Within hybrid DFT (HSE06), the (11-20) surface of Ni2Sn (P63/mmc) (8.5 Å film) is found to have an E_vac − EF of 4.69 eV.